Computed values

orthorhombic cadmium metatitanate in Pmc21 was studied in r2SCAN meta-GGA, where its hole-polaron mass m_pol equals 9.8 m_e. Within r2SCAN meta-GGA, BaZnO2 in P3121 is found to have a hole-polaron mass m_pol of 17 m_e.